Calculated properties

Task: estimate the DFT-r2SCAN result for O vacancy with added S near the amorphous SiO2/amorphous InGaZnO4 interface (model 2) (1.3 Å deep in a-InGaZnO4, measured from interface 2) (remark: one site in one model; the glass itself may hold the carrier; includes a wider rearrangement of the stack; its depth differs with its charge; the same calculation in HSE06 missed its lab check).
Answer: transition level above valence band of amorphous InGaZnO4 (+2/0) 1.09 eV

Task: estimate the DFT-r2SCAN result for near-interfacial V_O in an amorphous Al2O3/InGaZnO4 bilayer, both layers amorphous (0.4 Å from interface 2 in a-Al2O3, coordinated by 2 Al and 2 In) (remark: one site in one model; one charge is only metastable; the same calculation in HSE06 missed its lab check).
Answer: transition level above valence band of amorphous InGaZnO4 (+1/0) 1.67 eV

Task: estimate the DFT-HSE06 result for an O vacancy with added 2 H near the interface of amorphous HfO2 on amorphous InGaZnO4 (6.3 Å into the amorphous InGaZnO4 from interface 1) (remark: one site in one model; a metastable level; the passivant doesn't stay bonded at the defect; includes a wider rearrangement of the stack; this method missed its lab check).
Answer: transition level above valence band of amorphous InGaZnO4 (+3/+2) 1.28 eV